At the DFT-r2SCAN level, the CuSnBiSe₃(001) surface (P2₁/m) (d_slab = 8.8 Å) shows a surface formation energy of 0.2 J/m^2.